First-principles data

| Crystal | Space group | Case | Method | Result |
|---|---|---|---|---|
| LiUO3 | R3c | (11-20) surface, 10.8 Å film | TASK | net spin moment 0.20 μB/atom |
| cubic ClCuH3N | I2_13 | neutral N vacancy, simulation box of 48 atoms | r2SCAN meta-GGA | cell spin magnetic moment 1 Bohr magnetons; maximum atom-resolved spin moment 0.134 Bohr magnetons |
| TaPd14Cu | P4/mmm | neutral Cu-on-Pd antisite (site 3 of 5), 32-atom cell | DFT (PBEsol) | average DOS within approximately ±0.4 eV of the Fermi level 1.007 states/eV per atom |
| (110)-oriented orthorhombic InNY2 surface | Cmcm | 10.3 Å thick film | HISS | average DOS within approximately ±0.2 eV of the Fermi level 0.530 states/eV per atom |